Computed values

Ir in place of one Mo atom 1.1 Å below the Si-terminated tetragonal MoSi2(112) surface
functional: BEEF-vdW on rescaled rev-vdW-DF2 geometries
remark: the same calculation in rev-vdW-DF2 missed its lab check on pure metals
ΔE$_{sub}$ (Ir from Ir(s), Mo to Mo(s)): -0.19 eV
solute segregation energy (zero at the corresponding site 5.0 Å deep, negative where this site is more stable): -0.65 eV